Task: estimate the r2SCAN+rVV10 result for perovskite SrTiO3 ((111) film at +1% biaxial strain, space group Cc) (remark: not checked against measurements).
Answer: share of O in the valence band edge 0.98, share of Ti in the conduction band edge 0.91 and share of O in the conduction band edge 0.05